Calculated properties

## filled skutterudite SrRu$_{4}$Sb$_{12}$
r2SCAN meta-GGA results
cell volume per atom: 24.1 Å3/atom

## BaPdO$_{3}$ (C2/m)
r2SCAN meta-GGA results
cell volume per atom: 14.3 Å3/atom

## Cs$_{5}$RbZnCoO$_{5}$ (Cm)
r2SCAN+U+rVV10 results
cell volume per atom: 24.7 Å3/atom

## Fe$_{4}$Pd$_{15}$Te (P4/mmm)
r2SCAN meta-GGA results
cell volume per atom: 14.9 Å3/atom

## RaGa$_{2}$Se$_{4}$ (Cccm)
r2SCAN+rVV10 results
cell volume per atom: 30.0 Å3/atom

## Ni5FeO4(BO3)2 (Pmc21)
r2SCAN+U results
cell volume per atom: 9.3 Å3/atom

## YScAs (I4/mmm)
r2SCAN meta-GGA results
cell volume per atom: 22.4 Å3/atom

## MgTi$_{4}$SnC$_{2}$ (P$\bar{6}$m2)
r2SCAN meta-GGA results
cell volume per atom: 15.2 Å3/atom